Within r2SCAN+rVV10, the band of the O-H stretch of hydrogen-bonded OH bonded to Si (the higher in wavenumber of 2 such; one mode per cell) at the reacting site before the step In-O-H* + HfCl4 → In-O-HfCl3* + HCl (earlier: InMe3 binds at O-H and loses Me as CH4, then H2O replaces the grafted group's Me with OH, releasing CH4 (twice)) on α-cristobalite SiO₂(101) surface with 4.9 single silanol groups per nm² (supercell cross-section 1.6 nm²) (remark: such values missed their lab check in r2SCAN+rVV10; rough for a hydrogen-bonded group) is found to have an anharmonic wavenumber (Morse estimate) of 3148 cm-1.